Computed values

When zinc blende beryllium sulfide in F-43m (+2% axial strain along [001] at fixed cross-section) is calculated with PET-OMat-S (machine-learned potential), the lowest optical phonon frequency at Γ (imaginary shown as negative) is 539.7 1/cm.

When ordered ScZrSi<sub>0.5</sub>Ge<sub>1.5</sub>As<sub>2</sub> in Fmm2 is calculated with HSE12s, the volume per atom is 18.7 Å3/atom.

We ran PET-OMat-S (machine-learned potential) on ordered Ti<sub>3</sub>Mo<sub>1.5</sub>W<sub>0.5</sub>Al in I4mm and found that its Voigt–Reuss–Hill shear modulus is 21.74 GPa, its isotropic Young's modulus in the Voigt–Reuss–Hill (VRH) scheme is 61.98 GPa, its highest zone-center phonon frequency of the computed cell is 311.3 1/cm, its E<sub>mix</sub> (ref. Ti<sub>3</sub>Mo<sub>2</sub>Al and Ti<sub>3</sub>W<sub>2</sub>Al, both P4/mmm) is 2.185 meV per atom, its Poisson's ratio ν<sub>H</sub> in the Hill approximation is 0.426 and its longitudinal wave speed c<sub>L</sub> in a polycrystal is 4.909 km/s.

We ran PET-MAD-S 1.6 (machine-learned potential) on Ga<sub>4</sub>BP<sub>5</sub> in I-4 and found that its Voigt–Reuss–Hill shear modulus is 63.95 GPa, its isotropic Young's modulus in the Voigt–Reuss–Hill (VRH) scheme is 155.4 GPa, its elastic stiffness constant C<sub>11</sub> is 162.1 GPa, its elastic stiffness constant C<sub>12</sub> is 47.67 GPa, its elastic stiffness constant C<sub>13</sub> is 60.99 GPa and its elastic stiffness constant C<sub>33</sub> is 153.9 GPa.

We ran r2SCAN+D3(BJ) on the lithium strontium phosphide Li<sub>4</sub>SrP<sub>2</sub> in R-3m and found that its calculated energy gap is 1.37 eV.

When In<sub>3</sub>Al<sub>2</sub>As<sub>3</sub>Bi<sub>2</sub> in R3m is calculated with PET-OMat-S+D3(BJ) (machine-learned potential), the elastic stiffness constant C<sub>44</sub> is 19.12 GPa, the Poisson's ratio ν<sub>H</sub> in the Hill approximation is 0.312, the longitudinal wave speed c<sub>L</sub> in a polycrystal is 3.593 km/s, the speed of sound (shear waves, polycrystal) is 1.878 km/s and the Debye temperature Θ<sub>D</sub> from the average sound velocity is 201.7 K.

We ran DFT-HSE06 on LaYSn<sub>2</sub> intermetallic in P4/mmm (remark: without LO-TO splitting) and found that its highest phonon wavenumber at q = 0 (without LO–TO splitting) is 144 1/cm.

When indium phosphate in I-4 is calculated with DFT-PBEsol (remark: doubtful), the orientationally averaged effective hole mass (harmonic average) is 4.337 m₀.

We ran DFT-r2SCAN on the yttrium scandium selenide YScSe<sub>2</sub> in R3m (remark: doubtful) and found that its Drude plasma energy ħω_p along the c axis is 1.491 eV.

We ran MACE-MPA-0+D3(BJ) (machine-learned potential) on Zn<sub>3</sub>NCl<sub>2</sub>I in Pm and found that its Voigt–Reuss–Hill shear modulus is 15.56 GPa, its isotropic Young's modulus in the Voigt–Reuss–Hill (VRH) scheme is 40.46 GPa, its Poisson's ratio ν<sub>H</sub> in the Hill approximation is 0.300, its longitudinal wave speed c<sub>L</sub> in a polycrystal is 3.492 km/s, its speed of sound (shear waves, polycrystal) is 1.866 km/s and its Debye temperature Θ<sub>D</sub> from the average sound velocity is 222.6 K.

When La<sub>2</sub>IrNi intermetallic in R3m is calculated with r2SCAN+D3(BJ), the electronic density of states near the Fermi level (within about 0.2 eV) is 0.923 states/eV per atom.

We ran PET-MAD-S 1.6+D3(BJ) (machine-learned potential) on SnPtS2Se2 in C2/m and found that its Voigt–Reuss–Hill shear modulus is 24.48 GPa, its isotropic Young's modulus in the Voigt–Reuss–Hill (VRH) scheme is 61.39 GPa and its Poisson's ratio ν<sub>H</sub> in the Hill approximation is 0.254.

We ran DFT-HSE06 on ordered Hg<sub>0.5</sub>Zn<sub>0.5</sub>Se<sub>0.5</sub>Te<sub>0.5</sub> in P3m1 (remark: doubtful: the gap is so narrow that the bands may be inverted) and found that its orientationally averaged effective hole mass (harmonic average) is 0.109 m₀.

When V<sub>3</sub>Si<sub>5</sub>Ge in C2 is calculated with DFT-PBEsol, the longitudinal wave speed c<sub>L</sub> in a polycrystal is 8.480 km/s, the speed of sound (shear waves, polycrystal) is 5.322 km/s and the Debye temperature Θ<sub>D</sub> from the average sound velocity is 747.2 K.

When the potassium indium iodide K<sub>3</sub>InI<sub>4</sub> in I4/mmm (+2% uniaxial strain parallel to [100]) is calculated with DFT-PBEsol, the volume per atom is 42.7 Å3/atom.

We ran DFT-r2SCAN on AgGa<sub>3</sub>P<sub>2</sub>Se<sub>2</sub> in P-4m2 and found that its crystallographic density D<sub>x</sub> is 4.956 g cm⁻³, its average nearest-neighbor distance ⟨d<sub>NN</sub>⟩ is 2.416 Å, its length of lattice vector a is 3.894 Å, its lattice parameter c is 11.86 Å and its ⟨d⟩ from the Ga site to its 4 NNs is 2.387 Å.